{"formula": "anti-CdI2-type dititanium monoxide", "xc": "PET-OMat-S (machine-learned potential)", "remark": "without LO-TO splitting", "highest zone-center phonon frequency [cm⁻¹]": 497}
{"formula": "rhombohedral CaZnBr2", "sg": "R-3m, #166", "xc": "DFT (r2SCAN)", "remark": "doubtful: two programs disagree under PBEsol", "volume [Å³ per atom]": 42.3}
{"formula": "orthorhombic CuGaC4P2N2", "sg": "Cmm2, #35", "xc": "r2SCAN+D3(BJ)-ATM", "remark": "doubtful: it relaxed to a cell whose proportions differ from the given one's by over 8%", "hole mass (harmonic mean over directions) [m_e]": 1.994, "highest zone-centre vibration of the computed cell [cm⁻¹]": 2284, "energy of mixing from CuGaC4N4 and CuGaC4P4 in the P-43m structure [meV/atom]": -42.07}
{"formula": "cubic YAu2Cd", "sg": "Fm-3m, #225", "xc": "hybrid DFT (HSE06)", "remark": "doubtful: it includes the strain energy of another functional's geometry", "formation energy [eV per atom]": -0.69}
{"formula": "In4PAs2Sb", "sg": "P-4m2", "xc": "DFT-PBEsol", "shear modulus (Hill average) [GPa]": 24.87, "Young's modulus (Hill average) [GPa]": 64.70, "elastic constant C11 [GPa]": 91.76, "elastic constant C12 [GPa]": 28.41, "elastic constant C13 [GPa]": 42.99, "elastic constant C33 [GPa]": 75.55}
{"formula": "triclinic Pb3Sn3Se2S4", "sg": "P1, #1", "xc": "DFT (LDA)", "remark": "doubtful: it includes the strain energy of another functional's geometry", "energy of mixing from PbSnSe2 and PbSnS2 in the R3m structure [meV/atom]": 4.732}
{"formula": "Ag2TlBiCl6", "sg": "R3", "xc": "AM05", "formation energy [eV per atom]": -0.72}
{"formula": "cubic RhPtGe", "sg": "F-43m, #216", "xc": "PET-OMat-S (machine-learned potential)", "lowest optical phonon at the zone centre (negative if imaginary) [cm⁻¹]": 173.5}
{"formula": "Cs2Li2SeTe", "sg": "P4mm", "xc": "MS-PBEl", "remark": "doubtful", "hole mass (harmonic mean over directions) [m_e]": 0.966}
{"formula": "In3As2N", "sg": "Cmc21", "xc": "DFT-PBEsol", "formation energy [eV per atom]": -0.07}
{"formula": "orthorhombic TaNi5", "sg": "Cmmm, #65", "xc": "DFT-PBEsol", "bulk modulus [GPa]": 237}
{"formula": "monoclinic SrGeNb2O8", "sg": "C2/m, #12", "case": "(001)-plane biaxial strain: -1%", "xc": "PET-OMAD-S (machine-learned potential)", "volume [Å³ per atom]": 14.8}